Simulation summary

triclinic In2Al10P4Bi3As5 (No. 1) | MACE-MPA-0 (machine-learned potential) | ΔH_mix relative to InAl5P2Bi4 (Cm) and InAl5P2As4 (Cm): 28.38 meV/atom